| Formula | Symmetry | Case | Theory | Remark | Result |
|---|---|---|---|---|---|
| Me2AlCl on F-terminated Si(111) (one F per top-layer Si atom) | - | molecular adsorbate, areal density 0.87 nm⁻² | r2SCAN+rVV10 | not checked against measurements; an idealized termination; counts from the monomer, though the vapour can be largely dimers; at best metastable, as a reacted form is lower in r2SCAN+rVV10 | E_ad (negative values indicate attraction to the surface) -0.48 eV |
| 4H-SiC | P63mc | interstitial Rh, net spin 0 μB at charge +3 and 1 μB at charge +2 | r²SCAN | such barriers missed their lab check, and real ones can be far lower | non-radiative electron-capture barrier by Marcus theory, starting from charge state +3 2.49 eV; classical hole trapping barrier from configuration-coordinate potential energy curves, defect charge +2 before capture 0.00 eV; ΔE_b for h⁺ capture (Marcus), initial charge state +2 0.00 eV |
| N on O's site in amorphous In-Ga-Zn oxide (In:Ga:Zn = 4:1:1) | - | at an O site originally bonded to In at 2.08 Å, In at 2.12 Å, In at 2.13 Å, Fermi level at the conduction band minimum, against ½N2 and ½O2 | HISS | a learned potential made the glass; not checked against measurements, and a related check on crystals missed; one site in one model | defect formation energy E^f[X^q] for q = +1 5.76 eV; defect formation energy E^f[X^q] for q = -1 4.85 eV |
| polar orthorhombic Hf₀.₅Zr₀.₅O₂ (space group 29) with a cation-site Ce fraction of 9.38% | - | unstressed, disorder represented by a single Zr₁₅Hf₁₄Ce₃O₆₄ quasirandom cell | r²SCAN | not checked against measurements | calculated energy band gap (counting any defect levels) 2.3 eV |
| a 2-atom Ag cluster on bare β-Si3N4(0001) | - | lowest form found, unreacted with the surface | r2SCAN+rVV10 | this method missed its lab check; the surface is metastable, as it has a lower form; the flat form isn't level | cluster binding energy per atom vs. separated adatoms on the surface (positive = bound) 0.08 eV; detachment energy of one atom to an isolated adatom 0.16 eV; formation energy per atom with respect to bulk metal 0.59 eV; E_b = (E_slab + n E_atom − E_cluster/slab)/n 2.58 eV |
| an isolated pair of neutral Zn and Mo atoms | - | lowest electronic state found, relative to the separate atoms | scalar-relativistic MP2 | not checked against measurements | interatomic potential energy U(r) at r = 1.3 Å 36.81 eV; interatomic potential energy U(r) at r = 1.4 Å 24.65 eV; interatomic potential energy U(r) at r = 1.5 Å 16.82 eV; interatomic potential energy U(r) at r = 1.6 Å 11.72 eV; interatomic potential energy U(r) at r = 1.8 Å 5.273 eV; interatomic potential energy U(r) at r = 2 Å 2.071 eV |
| zinc-blende Ge₀.₅Si₀.₅ | - | substitutional zinc impurity at the silicon site, ordered cell, defect charge -2, defect density 1e20 cm⁻³, scattering by free carriers not included | HSE06 (partly with r2SCAN force constants) + T-matrix and Boltzmann transport | the same calculation in r2SCAN missed its lab check on dopants that give free carriers; the real, disordered material conducts heat much less well | lattice thermal conductivity κ_L at 300 K for a boundary mean free path of 20 nm 8.03 W/m-K; lattice thermal conductivity κ_L at 300 K for a boundary mean free path of 100 nm 16.8 W/m-K; lattice thermal conductivity κ_L at 300 K for a boundary mean free path of 1000 nm 32.1 W/m-K |
| clean TiN(100) surface | - | reaction [C4H9O3P]H* + Hf(NMe2)4 → [C4H9O3P]Hf(NMe2)3* + HNMe2 (Hf(NMe2)4 = tetrakis(dimethylamido)hafnium) at a full inhibitor layer of butylphosphonic acid (bound by BuPO3H2 → PC4H10O3* + ½ H2; 5.6 per nm²), surface cell area 1.78 nm² | rev-vdW-DF2//r2SCAN+rVV10 | not checked against measurements; from a constrained structure, not a true saddle; its electronic state is in doubt | activation barrier from the adsorbed state 7.05 eV |
| the gas-phase dissociative ionization e⁻ + Mg(NH2) → Mg + NH2⁺ + 2 e⁻ | - | - | ωB97M-V//ωB97X-D3(BJ) | not checked against measurements | minimum energy thermochemically required for the reaction at 0 K 12.84 eV |
| gas-phase reaction GaF2 → GaF + F | - | - | a collision-limit estimate on PBE0-D3(BJ) | not checked against measurements | common logarithm of an upper bound on the high-pressure-limit rate constant in s⁻¹ at 200 °C -15.5; common logarithm of an upper bound on the high-pressure-limit rate constant in s⁻¹ at 300 °C -10.1; common logarithm of an upper bound on the high-pressure-limit rate constant in s⁻¹ at 400 °C -6.3 |
| W | Im-3m | jump of one solute Sb atom into a neighboring W vacancy, 2.74 Å jump with fractional vector 0.5, 0.5, 0.5 | r²SCAN | not checked against measurements | energy barrier E_b 0.57 eV |
| near-interface V_O in a HfO₂/SiO₂/Si(110) heterostructure | - | 1.5 Å from interface 2 (first SiO₂/HfO₂ interface), on the a-HfO₂ side, 3 Hf in the site's coordination shell | TASK | one site in one model; a lower structure may be missing; the same calculation in HSE06 missed its lab check | energy of the +2/+1 charge transition level above the valence-band maximum of silicon 0.06 eV |
| aqueous cleavage of the Si-Ge bond of Si(OSiH3)3-GeH3 (a cluster model of SiGe under its native oxide) by HF | - | 3 added explicit waters, c(etchant) = 1 mol/L, along the associative path | ωB97M-V/SMD//B3LYP-D4 | this method missed its lab check; a structure keeps a stray imaginary mode | electronic energy ΔE of intermediate 2 (after bond scission, with a new group bound to the centre) referenced to the free reactants -17.3 kJ mol⁻¹ |
| H at an interstitial site in a-InGaZnO₄ | - | charge -1, hydroxyl O bonded to Zn at 1.94 and 1.95 Å and In at 2.56 Å, next O at 1.76 Å from H | r²SCAN | a learned potential made the glass; this method's wavenumbers just missed their lab check | O-H stretching mode frequency (harmonic) 3128 cm⁻¹; O–H distance 0.995 Å; Bader net charge on hydrogen 0.61 e |
| gas-phase dissociative electron attachment e⁻ + La(iPr-fmd) → La + iPr-fmd⁻ | - | iPr-fmd: N,N'-diisopropylformamidinato | B2GP-PLYP-D3(BJ)//ωB97X-D3(BJ) | not checked against measurements; a ground state's spin is unsure; spin-contaminated; an atom's spin-orbit lowering may be too small | minimum energy thermochemically required for the reaction at 0 K 2.67 eV |
| amorphous multicomponent oxide with In, Ga and Zn cations in a mole ratio of 5:1:6 | - | In atom (bonded to 5 O at 2.12 to 2.23 Å), pristine structure from quench run 4 | LAK on r2SCAN geometries | such values missed their lab check, which had only other elements; a learned potential made the glass | ¹¹⁵In quadrupolar coupling constant C_Q 92 MHz |
| N substituting for O at the 180° domain wall on (010) in ferroelectric orthorhombic (Pca2_1) HfO₂ | - | Pbca-like wall, tetragonal distortion reversed, polar layers in registry, charge state -1, defect at (0.25, 0.25, 0.25) in the nonpolar parent cell, 4-fold coordinated O site, one defect per 53 Å² of wall area | r2SCAN on r2SCAN+rVV10 geometries | not checked against measurements; uncorrected for its images' field, which can attract the wall | binding energy of the defect to the domain wall, positive for attraction 0.010 eV; defect energy offset between the two domains, magnitude 0.000 eV |
| Pnma Rh2Si(010) roughened by 0.5 monolayer of its own atoms on random lattice sites | - | averaged over 2 independent structures, in-plane cell area 80 Å² | r2SCAN + Boltzmann transport | this method missed its lab check on pure metals; a wider cell would probably scatter more | drift-momentum loss fraction 1 − p on electron scattering (specular = 0) 0.696; resistivity increase due to surface scattering times film thickness, per surface, for thick films, averaged over the direction of current flow 16.35 μΩ cm nm; Δρ·d per surface, thick-film limit, I ∥ [100] 21.77 μΩ cm nm; Δρ·d per surface, thick-film limit, I ∥ [001] 10.93 μΩ cm nm |
| gas-phase reaction Sn(OMe)2 → Sn(OMe) + OMe | - | - | r2SCAN-D4//PBE0-D3(BJ) | not checked against measurements | bond dissociation enthalpy (BDE) at 298 K 325.0 kJ mol⁻¹ |
| 4.5×10²⁰ cm⁻³ As-doped SiC (polytype 3C, F-43m, Si-site dopant fraction 0.926%) | - | regularly spaced neutral dopants, constrained to the pristine r2SCAN cell, no SO coupling | TASK on r2SCAN geometries | the same calculation in HSE06 missed its lab check | E_F − E_V 2.293 eV; electron Drude effective mass 0.309 m₀; intraband plasma frequency 1.41 eV |
| phosphorus at the commensurate interface between Cu(111) and the Ta-terminated (0001) surface of trigonal Ta₂N | - | 1 solute per 0.72 nm², 13:9 surface unit cell match, twist angle 13.9°, Ta₂N strain -1.2% and -1.2% | r²SCAN | not checked against measurements; an idealized interface, with no sites tried inside the Ta2N; the conductor would break within itself first | E_seg,FS (solute, bulk Cu substitutional site to Cu fracture surface, negative if bound) -1.00 eV |
| Si substituting for Co at the Σ3 (112)[1-10] symmetric tilt grain boundary in fluorite CoSi2 | - | boundary loaded with 0.96 solute atoms per nm² | r2SCAN + Landauer transport | this method missed its lab check on pure metals' clean boundaries; may not be converged | change in specific resistance relative to the clean grain boundary -0.45 fΩ m²; Sharvin-corrected specific resistance 1.26 fΩ m²; R̄ 50.6 %; G/A (Landauer) 0.4009 ×10¹⁵ S/m² |
| reaction of the HF₂⁻ anion with SiH₃–SnH₃ (model compound for SiGeSn) that cleaves the Si–Sn linkage in water | - | 3 added explicit waters, c(etchant) = 1 mol/L, along the associative path | PBE0-D3(BJ)/SMD//B3LYP-D4 | this method missed its lab check | complexation free energy at 25 °C (reactant complex minus separated reactants) 28.6 kJ mol⁻¹; Gibbs free energy of the first transition state (Si-F bond formation) relative to the separated reactants at 25 °C 60.6 kJ mol⁻¹; Gibbs free energy of the first intermediate (adduct) relative to the separated reactants at 25 °C 43.4 kJ mol⁻¹; relative free energy of the bond-cleaved second intermediate bearing a new group on its center (25 °C, sum of isolated reactants set to zero) 37.4 kJ mol⁻¹; Gibbs free energy of intermediate 3 (bond cleaved, new group on the central atom) relative to the separated reactants at 25 °C 37.8 kJ mol⁻¹; free energy of the H-transfer transition state TS4 relative to the isolated reactants at 25 °C 51.9 kJ mol⁻¹ |
| gaseous Mo(NMe2)⁺ | - | quintet, cation of: (dimethylamido)molybdenum | ωB97X-D3(BJ) | - | energy of zero-point vibrations 2.230 eV |